Simulation summary

Crystal  Symmetry  Theory  Result
C13H11NNiO6  #2  r2SCAN+rVV10  number of electrons in occupied 2p states per C atom 2.6; occupied C 2p band centre relative to the VBM -5.41 eV; number of electrons in occupied 2p states per O atom 4.8; occupied O 2p band centre relative to the VBM -4.16 eV
SnRh2Ac  #166  r2SCAN  number of electrons in occupied 6d states per Ac atom 2.0; EF-referenced center of mass of the occupied Ac 6d partial DOS -2.59 eV; number of electrons in occupied 5f states per Ac atom 0.4; EF-referenced center of mass of the occupied Ac 5f partial DOS -2.40 eV; number of electrons in occupied 4d states per Rh atom 8.4; EF-referenced center of mass of the occupied Rh 4d partial DOS -2.19 eV
Au2MnNb  #123  r2SCAN  number of electrons in occupied 4d states per Nb atom 4.4; EF-referenced center of mass of the occupied Nb 4d partial DOS -2.17 eV; number of electrons in occupied 3d states per Mn atom 5.5; EF-referenced center of mass of the occupied Mn 3d partial DOS -3.67 eV; number of electrons in occupied 5d states per Au atom 9.6; EF-referenced center of mass of the occupied Au 5d partial DOS -5.27 eV
Ga4PdRu3  #47  r2SCAN  number of electrons in occupied 4d states per Ru atom 7.5; EF-referenced center of mass of the occupied Ru 4d partial DOS -2.10 eV; number of electrons in occupied 4d states per Pd atom 9.3; EF-referenced center of mass of the occupied Pd 4d partial DOS -3.69 eV; number of electrons in occupied 4s states per Ga atom 0.9; EF-referenced center of mass of the occupied Ga 4s partial DOS -7.58 eV